Simulation summary

## orthorhombic MgNb$_{2}$O$_{6}$ (100) contacted by cubic Ag (111)
r2SCAN+rVV10 with HSE06 band edges results
remark: this method failed a lab check: a barrier's change between two metals on one substrate
barrier height Φ$_{Bn}$: 2.03 eV
barrier height Φ$_{Bp}$: 3.16 eV

## ML MoSSe (S side down)/Ti (0001)
r2SCAN+rVV10 with HSE06 band edges results
remark: the sheet didn't stay whole; this method failed a lab check: a barrier's change between two contacts, against spectra
barrier height Φ$_{Bn}$: 0.757 eV
barrier height Φ$_{Bp}$: 1.19 eV

## rhombohedral Fe$_{2}$O$_{3}$ (0001) contacted by cubic LaNi$_{2}$ (111)
r2SCAN+rVV10 with HSE06 band edges results
remark: this method failed a lab check: a barrier's change between two metals on one substrate
barrier height Φ$_{Bn}$: 0.964 eV
barrier height Φ$_{Bp}$: 2.48 eV

## tetragonal Rb$_{2}$HgO$_{2}$ (110) contacted by hexagonal Ru$_{2}$B$_{3}$ (10$\bar{1}$2)
r2SCAN+rVV10 with HSE06 band edges results
remark: this method failed a lab check: a barrier's change between two metals on one substrate
barrier height Φ$_{Bn}$: 1.32 eV
barrier height Φ$_{Bp}$: 2.07 eV